DFT results

compound; method; length of the breaking Al-H bond in the transition state [Å]; magnitude of the imaginary frequency at the transition state in the rigid-slab approximation [1/cm]; Bader charge on the adsorbate in the transition state (net) [e]; zero-point vibrational energy correction to the forward reaction barrier [eV]
H abstraction from adsorbed AlH2Cp, giving adsorbed AlHCp and adsorbed H, on Al/Ru-terminated RuAl(110); rev-vdW-DF2; 2.44; 260; -0.07; -0.02